Relaxed structures from a DFT study of CF2C(O)CHC(CF3)O adsorbed on Al/Cu-terminated η2-CuAl(001) (axes b < c < a)

They can include metastable forms and reference structures, such as a clean host or a free molecule. Learned potentials proposed many of the starting structures, and made any amorphous part.

A slab (Al72C5Cu66F5HO2), relaxed in rev-vdW-DF2 with the first 96 atoms held:
151
Lattice="12.7364 0 0 -3.9308 11.6078 0 0 0 30" pbc="T T F"
Al 2.988 1.012 6
Al 9.356 1.012 6
Cu 0.957 2.48 6.026
Cu 7.325 2.48 6.026
Al 1.677 4.881 6
Al 8.045 4.881 6
Cu -0.354 6.35 6.026
Cu 6.015 6.35 6.026
Al 0.367 8.75 6
Al 6.735 8.75 6
Cu -1.664 10.219 6.026
Cu 4.704 10.219 6.026
Al 0.236 0.08 6.053
Al 6.604 0.08 6.053
Al -1.074 3.949 6.053
Al 5.294 3.949 6.053
Al -2.385 7.819 6.053
Al 3.984 7.819 6.053
Cu 3.058 3.192 7.314
Cu 9.426 3.192 7.314
Cu 1.748 7.061 7.314
Cu 8.116 7.061 7.314
Cu 0.438 10.931 7.314
Cu 6.806 10.931 7.314
Cu 5.284 1.789 7.399
Cu 11.652 1.789 7.399
Cu 3.973 5.659 7.399
Cu 10.341 5.659 7.399
Cu 2.663 9.528 7.399
Cu 9.031 9.528 7.399
Al 0.909 2.464 8.638
Al 7.277 2.464 8.638
Al -0.401 6.334 8.638
Al 5.967 6.334 8.638
Al -1.711 10.203 8.638
Al 4.657 10.203 8.638
Al 3.487 1.181 8.86
Al 9.855 1.181 8.86
Al 2.177 5.05 8.86
Al 8.545 5.05 8.86
Al 0.866 8.919 8.86
Al 7.235 8.919 8.86
Al 4.754 3.767 9.083
Al 11.123 3.767 9.083
Al 3.444 7.636 9.083
Al 9.812 7.636 9.083
Al 2.134 11.505 9.083
Al 8.502 11.505 9.083
Cu 1.69 0.572 10.321
Cu 8.059 0.572 10.321
Cu 0.38 4.442 10.321
Cu 6.748 4.442 10.321
Cu -0.93 8.311 10.321
Cu 5.438 8.311 10.321
Cu 2.605 3.039 10.406
Cu 8.974 3.039 10.406
Cu 1.295 6.908 10.406
Cu 7.663 6.908 10.406
Cu -0.015 10.777 10.406
Cu 6.353 10.777 10.406
Al 3.986 1.35 11.72
Al 10.354 1.35 11.72
Al 0.37 2.282 11.668
Al 6.738 2.282 11.668
Cu 4.707 3.75 11.694
Cu 11.075 3.75 11.694
Al 2.676 5.219 11.72
Al 9.044 5.219 11.72
Al -0.941 6.151 11.668
Al 5.427 6.151 11.668
Cu 3.397 7.62 11.694
Cu 9.765 7.62 11.694
Al 1.366 9.088 11.72
Al 7.734 9.088 11.72
Al -2.251 10.02 11.668
Al 4.117 10.02 11.668
Cu 2.086 11.489 11.694
Cu 8.455 11.489 11.694
Cu 1.75 0.593 12.982
Cu 8.119 0.593 12.982
Cu 0.44 4.462 12.982
Cu 6.808 4.462 12.982
Cu -0.87 8.331 12.982
Cu 5.498 8.331 12.982
Cu 2.666 3.059 13.067
Cu 9.034 3.059 13.067
Cu 1.355 6.928 13.067
Cu 7.723 6.928 13.067
Cu 0.045 10.798 13.067
Cu 6.413 10.798 13.067
Al 4.659 3.734 14.305
Al 11.028 3.734 14.305
Al 3.349 7.604 14.305
Al 9.717 7.604 14.305
Al 2.039 11.473 14.305
Al 8.407 11.473 14.305
Al 0.85 2.445 14.537
Al 7.21 2.443 14.535
Al -0.451 6.314 14.543
Al 5.945 6.322 14.584
Al -1.767 10.185 14.553
Al 4.631 10.214 14.574
Al 9.811 1.193 14.74
Al 2.146 5.032 14.736
Al 8.522 5.001 14.739
Al 3.438 1.168 14.755
Al 0.818 8.901 14.755
Al 7.2 8.907 14.76
Cu 5.008 8.183 16.011
Cu 7.615 0.425 16.099
Cu 11.818 1.847 16.073
Cu 5.423 1.878 16.078
Cu 6.304 4.289 16.096
Cu 4.149 5.697 16.061
Cu 10.505 5.72 16.064
Cu 2.838 9.553 16.055
Cu 9.185 9.583 16.093
Cu 1.221 0.415 16.184
Cu -0.06 4.296 16.157
Cu -1.389 8.148 16.179
Al 8.965 7.358 17.124
Al 7.666 11.227 17.148
Cu 9.684 1.154 17.224
Al 10.368 3.523 17.152
Cu 2.084 5.027 17.221
Cu 8.38 4.992 17.234
Al 1.463 11.272 17.192
Cu 3.369 1.126 17.253
Al 7.659 2.605 17.325
Al 1.452 2.655 17.253
Al 0.145 6.514 17.268
Cu 0.766 8.875 17.254
Cu 6.983 8.879 17.272
Al -1.249 10.348 17.307
Al 6.256 6.354 17.518
Al 2.95 7.423 17.485
Al 4.19 3.588 17.563
Al 4.89 10.342 17.558
O 3.664 7.773 19.06
F 4.741 3.724 19.153
O 4.229 10.591 19.19
C 5.953 7.199 19.267
C 4.829 7.897 19.684
F 7.035 7.307 20.122
C 4.542 10.172 20.417
C 4.874 8.905 20.748
F 9.38 0.653 21.072
C 4.54 11.305 21.421
F 7.259 0.31 21.464
H 5.245 8.666 21.742
F 4.841 10.896 22.671

A slab (Al72C5Cu66F5HO2), relaxed in rev-vdW-DF2 with the first 96 atoms held:
151
Lattice="12.7364 0 0 -3.9308 11.6078 0 0 0 30" pbc="T T F"
Al 2.988 1.012 6
Al 9.356 1.012 6
Cu 0.957 2.48 6.026
Cu 7.325 2.48 6.026
Al 1.677 4.881 6
Al 8.045 4.881 6
Cu -0.354 6.35 6.026
Cu 6.015 6.35 6.026
Al 0.367 8.75 6
Al 6.735 8.75 6
Cu -1.664 10.219 6.026
Cu 4.704 10.219 6.026
Al 0.236 0.08 6.053
Al 6.604 0.08 6.053
Al -1.074 3.949 6.053
Al 5.294 3.949 6.053
Al -2.385 7.819 6.053
Al 3.984 7.819 6.053
Cu 3.058 3.192 7.314
Cu 9.426 3.192 7.314
Cu 1.748 7.061 7.314
Cu 8.116 7.061 7.314
Cu 0.438 10.931 7.314
Cu 6.806 10.931 7.314
Cu 5.284 1.789 7.399
Cu 11.652 1.789 7.399
Cu 3.973 5.659 7.399
Cu 10.341 5.659 7.399
Cu 2.663 9.528 7.399
Cu 9.031 9.528 7.399
Al 0.909 2.464 8.638
Al 7.277 2.464 8.638
Al -0.401 6.334 8.638
Al 5.967 6.334 8.638
Al -1.711 10.203 8.638
Al 4.657 10.203 8.638
Al 3.487 1.181 8.86
Al 9.855 1.181 8.86
Al 2.177 5.05 8.86
Al 8.545 5.05 8.86
Al 0.866 8.919 8.86
Al 7.235 8.919 8.86
Al 4.754 3.767 9.083
Al 11.123 3.767 9.083
Al 3.444 7.636 9.083
Al 9.812 7.636 9.083
Al 2.134 11.505 9.083
Al 8.502 11.505 9.083
Cu 1.69 0.572 10.321
Cu 8.059 0.572 10.321
Cu 0.38 4.442 10.321
Cu 6.748 4.442 10.321
Cu -0.93 8.311 10.321
Cu 5.438 8.311 10.321
Cu 2.605 3.039 10.406
Cu 8.974 3.039 10.406
Cu 1.295 6.908 10.406
Cu 7.663 6.908 10.406
Cu -0.015 10.777 10.406
Cu 6.353 10.777 10.406
Al 3.986 1.35 11.72
Al 10.354 1.35 11.72
Al 0.37 2.282 11.668
Al 6.738 2.282 11.668
Cu 4.707 3.75 11.694
Cu 11.075 3.75 11.694
Al 2.676 5.219 11.72
Al 9.044 5.219 11.72
Al -0.941 6.151 11.668
Al 5.427 6.151 11.668
Cu 3.397 7.62 11.694
Cu 9.765 7.62 11.694
Al 1.366 9.088 11.72
Al 7.734 9.088 11.72
Al -2.251 10.02 11.668
Al 4.117 10.02 11.668
Cu 2.086 11.489 11.694
Cu 8.455 11.489 11.694
Cu 1.75 0.593 12.982
Cu 8.119 0.593 12.982
Cu 0.44 4.462 12.982
Cu 6.808 4.462 12.982
Cu -0.87 8.331 12.982
Cu 5.498 8.331 12.982
Cu 2.666 3.059 13.067
Cu 9.034 3.059 13.067
Cu 1.355 6.928 13.067
Cu 7.723 6.928 13.067
Cu 0.045 10.798 13.067
Cu 6.413 10.798 13.067
Al 4.659 3.734 14.305
Al 11.028 3.734 14.305
Al 3.349 7.604 14.305
Al 9.717 7.604 14.305
Al 2.039 11.473 14.305
Al 8.407 11.473 14.305
Al 0.85 2.444 14.544
Al 7.219 2.439 14.549
Al -0.46 6.314 14.546
Al -1.772 10.179 14.545
Al 5.945 6.325 14.589
Al 4.629 10.194 14.591
Al 9.801 1.183 14.747
Al 2.125 5.034 14.734
Al 7.205 8.917 14.726
Al 3.428 1.16 14.774
Al 8.507 5.009 14.754
Al 0.814 8.9 14.762
Cu 4.109 5.734 16.031
Cu 5.436 1.845 16.081
Cu 11.808 1.832 16.076
Cu 6.284 4.296 16.143
Cu 10.491 5.718 16.079
Cu 4.993 8.16 16.106
Cu 2.829 9.538 16.078
Cu 9.187 9.576 16.076
Cu 1.222 0.41 16.178
Cu 7.597 0.387 16.164
Cu -0.094 4.284 16.161
Cu -1.399 8.144 16.178
Al 10.352 3.505 17.145
Al 7.672 11.21 17.135
Cu 9.681 1.118 17.237
Al 4.037 3.555 17.203
Cu 2.029 5.002 17.216
Al 8.978 7.361 17.151
Cu 7.039 8.855 17.221
Al 1.411 11.238 17.17
Cu 3.346 1.138 17.29
Al 1.354 2.619 17.301
Al 7.678 2.594 17.322
Cu 8.37 4.988 17.259
Al 0.101 6.498 17.282
Cu 0.739 8.857 17.265
Al -1.264 10.346 17.304
Al 6.275 6.434 17.511
Al 2.848 7.4 17.466
Al 4.939 10.294 17.559
O 3.601 7.617 19.104
O 4.515 10.322 19.328
C 5.427 6.13 19.447
F 4.576 5.015 19.491
C 4.719 7.395 19.715
C 5.1 9.748 20.34
F 6.432 5.877 20.356
C 5.342 8.401 20.503
F 6.589 11.538 20.794
H 6.035 8.082 21.279
C 5.632 10.751 21.363
F 4.645 11.568 21.792
F 6.185 10.16 22.443

A slab (Al72C5Cu66F5HO2), relaxed in rev-vdW-DF2 with the first 96 atoms held:
151
Lattice="12.7364 0 0 -3.9308 11.6078 0 0 0 30" pbc="T T F"
Al 2.988 1.012 6
Al 9.356 1.012 6
Cu 0.957 2.48 6.026
Cu 7.325 2.48 6.026
Al 1.677 4.881 6
Al 8.045 4.881 6
Cu -0.354 6.35 6.026
Cu 6.015 6.35 6.026
Al 0.367 8.75 6
Al 6.735 8.75 6
Cu -1.664 10.219 6.026
Cu 4.704 10.219 6.026
Al 0.236 0.08 6.053
Al 6.604 0.08 6.053
Al -1.074 3.949 6.053
Al 5.294 3.949 6.053
Al -2.385 7.819 6.053
Al 3.984 7.819 6.053
Cu 3.058 3.192 7.314
Cu 9.426 3.192 7.314
Cu 1.748 7.061 7.314
Cu 8.116 7.061 7.314
Cu 0.438 10.931 7.314
Cu 6.806 10.931 7.314
Cu 5.284 1.789 7.399
Cu 11.652 1.789 7.399
Cu 3.973 5.659 7.399
Cu 10.341 5.659 7.399
Cu 2.663 9.528 7.399
Cu 9.031 9.528 7.399
Al 0.909 2.464 8.638
Al 7.277 2.464 8.638
Al -0.401 6.334 8.638
Al 5.967 6.334 8.638
Al -1.711 10.203 8.638
Al 4.657 10.203 8.638
Al 3.487 1.181 8.86
Al 9.855 1.181 8.86
Al 2.177 5.05 8.86
Al 8.545 5.05 8.86
Al 0.866 8.919 8.86
Al 7.235 8.919 8.86
Al 4.754 3.767 9.083
Al 11.123 3.767 9.083
Al 3.444 7.636 9.083
Al 9.812 7.636 9.083
Al 2.134 11.505 9.083
Al 8.502 11.505 9.083
Cu 1.69 0.572 10.321
Cu 8.059 0.572 10.321
Cu 0.38 4.442 10.321
Cu 6.748 4.442 10.321
Cu -0.93 8.311 10.321
Cu 5.438 8.311 10.321
Cu 2.605 3.039 10.406
Cu 8.974 3.039 10.406
Cu 1.295 6.908 10.406
Cu 7.663 6.908 10.406
Cu -0.015 10.777 10.406
Cu 6.353 10.777 10.406
Al 3.986 1.35 11.72
Al 10.354 1.35 11.72
Al 0.37 2.282 11.668
Al 6.738 2.282 11.668
Cu 4.707 3.75 11.694
Cu 11.075 3.75 11.694
Al 2.676 5.219 11.72
Al 9.044 5.219 11.72
Al -0.941 6.151 11.668
Al 5.427 6.151 11.668
Cu 3.397 7.62 11.694
Cu 9.765 7.62 11.694
Al 1.366 9.088 11.72
Al 7.734 9.088 11.72
Al -2.251 10.02 11.668
Al 4.117 10.02 11.668
Cu 2.086 11.489 11.694
Cu 8.455 11.489 11.694
Cu 1.75 0.593 12.982
Cu 8.119 0.593 12.982
Cu 0.44 4.462 12.982
Cu 6.808 4.462 12.982
Cu -0.87 8.331 12.982
Cu 5.498 8.331 12.982
Cu 2.666 3.059 13.067
Cu 9.034 3.059 13.067
Cu 1.355 6.928 13.067
Cu 7.723 6.928 13.067
Cu 0.045 10.798 13.067
Cu 6.413 10.798 13.067
Al 4.659 3.734 14.305
Al 11.028 3.734 14.305
Al 3.349 7.604 14.305
Al 9.717 7.604 14.305
Al 2.039 11.473 14.305
Al 8.407 11.473 14.305
Al -0.471 6.304 14.54
Al 5.908 6.269 14.53
Al -1.781 10.183 14.535
Al 0.854 2.454 14.55
Al 7.245 2.481 14.579
Al 4.73 10.221 14.648
Al 9.836 1.176 14.734
Al 3.427 1.156 14.751
Al 2.126 5.037 14.776
Al 8.488 5.06 14.767
Al 0.77 8.885 14.845
Al 7.223 8.851 14.759
Cu 2.813 9.602 15.889
Cu 7.631 0.426 15.992
Cu 5.433 1.849 16.031
Cu 5.023 8.14 16.006
Cu 11.826 1.843 16.099
Cu 4.134 5.736 16.107
Cu 10.494 5.711 16.091
Cu 9.188 9.57 16.083
Cu 1.223 0.414 16.161
Cu -0.08 4.3 16.197
Cu 6.285 4.256 16.2
Cu -1.375 8.162 16.207
Al 9.009 7.369 17.147
Cu 9.668 1.095 17.194
Al 4.029 3.522 17.18
Al 10.297 3.471 17.163
Al 7.689 11.211 17.151
Al 1.492 11.297 17.228
Cu 3.353 1.135 17.251
Al 1.366 2.631 17.309
Cu 8.366 4.959 17.282
Cu 2.062 5.057 17.3
Al 0.119 6.533 17.275
Al 6.368 6.479 17.312
Cu 6.994 8.894 17.3
Al -1.232 10.374 17.282
Al 2.859 7.513 17.377
Al 7.551 2.502 17.546
Cu 0.788 8.919 17.458
Al 4.733 9.827 17.829
O 3.414 8.756 18.733
O 4.531 11.267 18.933
C 2.138 9.367 19.11
C 7.255 0.068 19.292
C 2.196 10.857 19.305
C 7.16 1.573 19.416
H 1.321 11.279 19.812
F 5.931 1.931 19.959
F 8.126 2.01 20.316
F 1.647 7.335 20.275
C 1.681 8.691 20.393
F 0.436 9.105 20.746
F 2.5 8.96 21.447
